DFT results

Crystal	Symmetry	Case	Method	Remark	Work function [eV]
Mg2NiY	Cmcm, no. 63	(001) facet, 12.3 Å film	r2SCAN+rVV10	-	3.31
CNbTi2	C2/m, no. 12	(110) facet, 10.3 Å film	hybrid DFT (HSE06)	-	3.17
In4SnTe5	I4/mmm, no. 139	(001) facet, 15.5 Å film	DFT (r2SCAN)	doubtful	4.50
Mg4SbSn	P4/mmm, no. 123	(101) facet, 7.8 Å film	BEEF-vdW	-	3.84
Hf3Si2	P4/mbm, no. 127	(100) facet, 17.4 Å film	BEEF-vdW	-	4.06
AlBaPdSr	R3m, no. 160	(11-20) facet, 4.4 Å film	HSE03	-	2.48
Al2CuNi2Ti	Amm2, no. 38	(010) facet, 4.2 Å film	hybrid DFT (HSE06)	-	4.67
Ba2CoN2	-	slab model of the (001) surface, about 13 Å thick (on the ordered crystal's own axes), with O for the outermost N	DFT (PBEsol)	doubtful	1.28